First-principles data

## InZnIrZr in F-43m, uniaxial strain ∥ [110]: +2%, transverse dimensions constant
PET-OMat-S (machine-learned potential) results
lowest optical phonon at the zone centre (negative if imaginary): 83.63 cm⁻¹

## PtSn2Te6 in P-3m1
rVV10 results
lowest optical phonon at the zone centre (negative if imaginary): 22.90 cm⁻¹

## ZnPd3Li2 in P4/mmm
N12 results
lowest optical phonon at the zone centre (negative if imaginary): 86.55 cm⁻¹

## SrCoF6 in R-3m, +2.25% uniaxial strain along [1-100]
PET-OMat-S (machine-learned potential) results
lowest optical phonon at the zone centre (negative if imaginary): -59.33 cm⁻¹

## TiMnRhGe in F-43m, on the lattice of TiMnRhSn
LDA results
remark: doubtful
lowest optical phonon at the zone centre (negative if imaginary): 168.5 cm⁻¹

## FePbO3 in Pm-3m
MACE-MPA-0 (machine-learned potential) results
lowest optical phonon at the zone centre (negative if imaginary): -86.56 cm⁻¹

## GeSi10C in P3m1, -1% (0001) biaxial strain
SOGGA results
lowest optical phonon at the zone centre (negative if imaginary): 60.25 cm⁻¹

## Ta2HfO7 in Pa-3
r²SCAN results
lowest optical phonon at the zone centre (negative if imaginary): 40.19 cm⁻¹
mean electronic relative permittivity: 3.083
long-wavelength refractive index (mean over directions): 1.756
birefringence (extraordinary less ordinary index): 0.000